Computed values

Formula  Space group  Case  Theory  Remark  Result
Cs2Ag2ZrTe4(010)  C222, No. 21  -  HSE06, as a correction to r2SCAN+rVV10  -  ionisation energy calculated with HSE06 2.66 eV; depth of the HSE06 conduction band edge below the vacuum level at the most stable surface 0.82 eV
Zr3Ge  P42/n  (110) surface, slab: large  DFT-r2SCAN  -  E_ads(H) from r2SCAN -0.99 eV
InAlO3  P63/mmc, No. 194  start: r²SCAN, carriers: electrons  G0W0 from r2SCAN  -  G0W0 electron effective mass along the lightest direction 0.28 m_e; maximum eigenvalue of the G0W0 electron effective mass tensor 0.29 m_e; assured conduction-band density of states effective mass in the G0W0 approximation 0.28 m_e; N_v*K* (electrons, G_0W_0) 1; assured electron Fermi-surface complexity factor N_v*K* at the G₀W₀ level 1
Ti4As2O11  C2/c, No. 15  -  DFT-HSE06  -  electron complexity factor (HSE06) 2.7; minimum eigenvalue of the electron effective mass tensor at the HSE06 level 0.59 m_e; largest principal electron effective mass (HSE06) 20.03 m_e; HSE06 minimum direct CB1–CB2 splitting near the CBM 0.00 eV; assured electron Fermi-surface complexity factor N_v*K* at the HSE06 level 2.4; assured electron density-of-states effective mass (HSE06) 2.42 m_e
Sr2CdAs2  Cmc21  -  DFT-HSE06  -  theoretical band-gap energy 1.20 eV
Al2TeSe2  R-3m, No. 166  -  r2SCAN+rVV10  -  crystal density 4.83 g cm⁻³; cohesive energy (E_coh) 3.81 eV atom⁻¹; density of states at the Fermi level 0.151 per eV per atom
Sc4CP2  Pbam, No. 55  -  DFT-r2SCAN  -  volume per atom 17.9 Å3/atom
CdZnGe2P4  I-4, No. 82  -  DFT-r2SCAN  no self-trapped carrier was found  self-trapping energy E_ST of a hole 0.00 eV